| compound | symmetry | system | theory | remark | result |
|---|---|---|---|---|---|
| rhombohedral Hf₂S₃ | R3̄, #148 | Hᵢ (q = 0) defect, 30-atom supercell, S-rich conditions | SevenNet-0 (machine-learned potential) | - | ΔEf 0.41 eV |
| MgHf2Zr | P4mm | - | HSE06 | doubtful: it includes the strain energy of another functional's geometry | E_f 0.04 eV per atom |
| tetragonal BrCl₅K₂S | I4mm, #107 | - | r2SCAN | - | E_f -1.12 eV per atom |
| tetragonal LaPRh | I4₁md, #109 | (110) facet, 7.2 Å thick layer | HSE06 | - | work function φ 3.31 eV |
| NbBr2I2 | Immm | Te substituting for I (site 1 of 2), 1 in 16 | HSE06+SOC | - | calculated maximum gap around the Fermi energy 1.264 eV; calculated electronic gap between occupied and empty levels 1.264 eV; net μ_spin per cell 0.985 Bohr magnetons; highest spin moment of any atom 0.429 Bohr magnetons; maximum absolute site-resolved orbital moment m_orb 0.006 Bohr magnetons |
| orthorhombic Hf₅Ru₆Sn | Immm, #71 | Va_{Ru} (q = 0) defect (14-fold site), cell size N_atoms = 24 | HSE06 | - | electronic density of states near the Fermi level (within about 0.4 eV) 0.281 states/eV per atom |
| monoclinic BiK₂S₄Y | P2/m, #10 | - | HISS | - | calculated maximum gap around the Fermi energy 3.092 eV; calculated electronic gap between occupied and empty levels 3.092 eV |
| Ba4Zr3O10 | I4/mmm | Ca substituting for Ba (9-fold site), 1 in 8 | HSE06 | - | calculated maximum gap around the Fermi energy 4.717 eV; calculated electronic gap between occupied and empty levels 4.717 eV |
| double perovskite Ca₂FeO₆Os | P2₁/c, #14 | (010) facet, 5.5 Å thick layer | r2SCAN+rVV10 | doubtful: the run may have ended in a false, metastable or unconverged electronic or spin state | net magnetic moment μ 0.80 μ_B/atom |
| tetragonal CaMnSb₂ | P4/nmm, #129 | (100) facet, 4.3 Å thick layer | PBEsol+DMFT | not the ground state | long-time d-shell moment in the paramagnet (maximum over sites) 3.670 Bohr magnetons; max. instantaneous d moment 3.785 Bohr magnetons |
| cubic Cr₃Si | Pm3̄n, #223 | Sn_{Si} defect, sublattice concentration 1/8 | r2SCAN | - | substitutional energy 2.94 eV |
| cubic GeSnV₆ | Pm3̄, #200 | Va_{Ge} (q = 0) defect, cell size N_atoms = 32 | r2SCAN+rVV10 | - | electronic density of states near the Fermi level (within about 0.4 eV) 1.173 states/eV per atom |
| AgCuAl6 | Fm-3m | neutral O interstitial, 32-atom cell | HSE06 | - | electronic density of states near the Fermi level (within about 0.4 eV) 0.301 states/eV per atom |
| HfNiGa | P-62m | (10-10) surface, 11.8 Å film | r2SCAN | - | average nearest-neighbor distance 2.530 Å; slab thickness between the outermost nuclei 10.35 Å; minimum distance between any two atoms 2.443 Å |
| orthorhombic MgO₆W₂ | Pmn2₁, #31 | Li_{Mg} defect, sublattice concentration 1/4 | r2SCAN+SOC | - | electronic density of states near the Fermi level (within about 0.4 eV) 0.288 states/eV per atom |
| rhombohedral Hg₃Se₂Te₂Zn | R3m, #160 | Va_{Zn} (q = 0) defect, cell size N_atoms = 32 | HSE06 | - | calculated electronic gap between occupied and empty levels 0.000 eV |